DFT results

K2Mg2PSb (Imma) by r²SCAN (remark: doubtful: it includes the strain energy of another functional's geometry) -> energy of mixing from KMgSb and KMgP in the P4/nmm structure 19.4 meV/atom